Within r2SCAN+rVV10, the etch step (*Si)(*SiH)2SiH + HCl(g) → (*Si)(*SiH)2SiCl + H2(g) (HCl replacing H) on H-covered Si(110) with one adatom bound to each topmost Si (1.25 nm² cell) (remark: its k-points omit Γ, so the gap may be too wide) is found to have a lowest unoccupied eigenvalue of the reacted slab, referenced to the vacuum level, with no gas-phase products present of -3.39 eV.

Within HSE06-D3(BJ)//r2SCAN+rVV10, the reaction CH3* + H* → CH4(g) (recombinative desorption) at two top atoms that surface each other across a trough (Si-CH3 and Ge-H) on otherwise H-covered Si(110) (1.25 nm² cell) (remark: its k-points omit Γ, so the gap may be too wide) is found to have a lowest unoccupied eigenvalue of the final-state slab (E_vac = 0, any gas-phase product removed) of -3.82 eV.

Within HSE06-D3(BJ)//r2SCAN+rVV10, the etch step (*O)3Si(SH) + HF(g) + H2O(g) → (*O)3SiF + H2O(g) + H2S(g) (HF replacing SH, with H2O as the proton's relay) on α-cristobalite SiO2(101) slab terminated by 4.9 single Si–OH groups per nm² of surface (1.63 nm² cell) is found to have a lowest unoccupied eigenvalue of the reacted slab, referenced to the vacuum level, with no gas-phase products present of -1.34 eV.

The etch step *Ga + *OH + HCl(g) + H2O(g) → *Ga-Cl + H2O(g) + H2O(g) (HCl turning OH into H2O, with H2O as the proton's relay) on GaN(10-10), with one OH on each top Ga and one H on each top N (0.99 nm² cell) was studied in HSE06-D3(BJ)//r2SCAN+rVV10, where its lowest unoccupied eigenvalue of the reacted slab, referenced to the vacuum level, with no gas-phase products present equals -3.57 eV.

Within HSE06-D3(BJ)//r2SCAN+rVV10, the etch step (*N)2(*NH)SiCl + H2O(g) → (*N)2(*NH)Si(OH) + HCl(g) (H2O replacing Cl) on Cl/NH-terminated β-Si3N4(0001) (6.0 Cl/nm², 6.0 NH/nm²) (1.50 nm² cell) (remark: one edge is a state of the slab's back) is found to have a lowest unoccupied eigenvalue of the reacted slab, referenced to the vacuum level, with no gas-phase products present of -2.02 eV.

Within HSE06-D3(BJ)//r2SCAN+rVV10, the reaction O-H* + ZrCl4 → O-ZrCl3* + HCl (first ligand exchange) on hydroxylated monoclinic HfO2(001), with 7.6 bridging OH per nm² (1.06 nm² cell) is found to have a lowest unoccupied eigenvalue of the final-state slab (E_vac = 0, any gas-phase product removed) of -2.97 eV.

The etch step (*Ge)(*GeH)2GeH + HF(g) + NH3(g) → (*Ge)(*GeH)2GeF + H2(g) + NH3(g) (HF replacing H, with NH3 as the proton's relay) on H-covered Ge(110) with one adatom bound to each topmost Ge (1.36 nm² cell) was studied in HSE06-D3(BJ)//r2SCAN+rVV10 (remark: its k-points omit Γ, so the gap may be too wide), where its lowest unoccupied eigenvalue of the reacted slab, referenced to the vacuum level, with no gas-phase products present equals -2.88 eV.

Within HSE06-D3(BJ)//r2SCAN+rVV10, the reaction SiH2Cl2(g) + H* → SiH2Cl* + HCl(g) (exchange with a surface group; the two bonds swap partners) at a surface C atom on hydrogen-terminated 4H-SiC(000-1) surface (0.98 nm² cell) (remark: its k-points omit Γ, so the gap may be too wide) is found to have a lowest unoccupied eigenvalue of the final-state slab (E_vac = 0, any gas-phase product removed) of -1.43 eV.